Q: What does RPBE//r²SCAN+rVV10 give for the removal of one surface atom as YF3(g) on initially bare bixbyite Y2O3(111), after adsorbing 9.3 HF per nm² (1.94 nm² cell) (remark: not checked against measurements; a rebuilt layer, which a real surface needn't reach; an upper bound)?
A: The energy of removal at the most favourable site found, using surface ligands where any are needed is 2.34 eV.